Simulation summary

formula; symmetry; system; functional; remark; result
Ta; Im-3m; in shear on (112) along [11-1], other stresses relaxed; r²SCAN; -; "true shear stress τ at γ = 1.4% 0.80 GPa; true shear stress τ at γ = 3.5% 2.10 GPa; true shear stress τ at γ = 7% 4.00 GPa; true shear stress τ at γ = 8.8% 4.64 GPa; true shear stress τ at γ = 9.6% 4.74 GPa; true shear stress τ at γ = 10.5% 4.67 GPa"
non-polar orthorhombic Hf0.5Zr0.5O2 (space group Pbcn); -; fully relaxed, single Hf16Zr16O64 SQS; r2SCAN+rVV10; -; "effective coordination number of Hf 5.8; average first-shell bond length of Hf 2.082 Å; effective coordination number of Zr 5.8; average first-shell bond length of Zr 2.095 Å; effective coordination number of O 2.9; average first-shell bond length of O 2.088 Å"
H3PO4-mediated Zr–O bond scission in the ZrO2 model cluster ZrF3-OZr(OH)3 in water; -; microsolvated by 3 extra waters, 1 mol/L etchant, metal binds the entering ligand first; LC-ωPBE-D3(BJ)/SMD//B3LYP-D4; "this method missed its lab check; the metal has fewer neighbors than in many solids, so may react far more easily than its film; the metal may hold too few waters; ωB97M-V's barriers on metals are below measured ones; forms with a further bridge, which can be much lower, were left out"; "activation free energy at 25 °C (largest rise from the reactants or any earlier minimum) 61.5 kJ mol⁻¹; log10(k_Eyring/s⁻¹) per bond at 25 °C with 1 mol/L etchant 2.0"
clean Co(0001); -; "reaction Ru(tmm)(CO)3 → C7H5O3Ru* + H* (by C-H scission; Ru(tmm)(CO)3 = tricarbonyl(trimethylenemethane)ruthenium) at a full inhibitor layer of acetic acid (bound by AcOH → C2H3O2* + ½ H2; 6.8 per nm²), less one molecule per cell,, supercell area of 1.47 nm²"; optB88-vdW//r2SCAN+rVV10; "not checked against measurements; an unconfirmed saddle; the inhibitors move aside, over an unknown barrier; the top may be a constrained point on the way into the layer"; "apparent activation energy relative to the separated reactants 1.00 eV; ΔE‡ (from the adsorbed state) 1.86 eV; transition-state destabilization by the inhibitor (positive if raised), inhibited minus uninhibited surface at their respective best sites 2.96 eV"